PBE gives tetragonal CuCl (space group I41/amd) (+2.4% strain along the [100] axis, no transverse cell relaxation) a strain energy per atom of 0.761 meV per atom and a uniaxial stress (tension positive) of 0.427 GPa. MACE-MPA-0 (machine-learned potential) predicts that trigonal ordered Cd0.5Mg0.5S0.5Se0.5 (space group P3m1) has an average volume per atom of 27 Å³/atom. PBEsol predicts that trigonal TiWCN (space group P3m1) (ε_[0001] = -3%, uniaxial) has an average volume per atom of 10 Å³/atom. HSE06@PBE predicts that monoclinic Ge2HfN4 (space group Pm) (+1.5% (010) biaxial strain) has a calculated Eg of 2.6 eV.